Calculated properties

1. pyrite-type GeN2 (Pa-3, no. 205), H_i center: DFT-HSE06 transition level above valence band (+1/-1) 1.48 eV, transition level below conduction band (+1/-1) 2.38 eV
2. GaSbO4 (Cmmm), (010) surface, ending in O over GaSbO2: DFT-r2SCAN outer atoms move out from slab middle (O) 0.05 Å
3. tetragonal Sr3Ga2O6 (strontium gallium oxide) (I4/mmm, no. 139), H_i center: DFT-HSE06 transition level above valence band (+1/-1) 2.09 eV, transition level below conduction band (+1/-1) 0.76 eV
4. stannite-type Cu2CdSnTe4, Mg_Cu center, at the chemical potential limit most favorable to the defect: r2SCAN+rVV10 with HSE06 band edges formation energy with Fermi level in mid gap 0.48 eV
5. orthorhombic V-Co-Ni-Rh compound VCoNiRh (Pmmm, no. 47), (111) face, terminated by VCoNiRh over VCoNiRh: DFT-r2SCAN moment within spheres of topmost atoms (Rh) 0.43 μB, moment within spheres of topmost atoms (Co) 1.84 μB, moment within spheres of topmost atoms (Ni) 0.50 μB, moment within spheres of topmost atoms (V) 1.61 μB
6. tetragonal ZrO2, diffusion of the F_O-V_O complex, q=+3: RPA+ on r2SCAN's orbitals (remark: The guest and the vacancy have formal charges of one sign, so they may repel, and be kept together only by the definition; this method missed its lab check) migration barrier (within the (0 0 1) plane) 0.60 eV
7. Ruddlesden-Popper Sr3Fe2O6, (001) face, terminated by O over Sr: r2SCAN+U outer atoms move out from slab middle (O) -0.01 Å
8. tetragonal AgGaGeSe4 (I-4, no. 82), (110) face, terminated by a half layer of Se over AgGaSe2, from the bulk band edges: r2SCAN+rVV10 ionization potential 6.59 eV